First-principles data

## NbMo7 in P4/mmm, +2.4% shear strain between [100] and [001]
r2SCAN results
N(E) within ~0.2 eV of EF: 0.507 states/eV per atom
E_strain: 2.889 meV/atom
shearing stress (τ): 2.501 GPa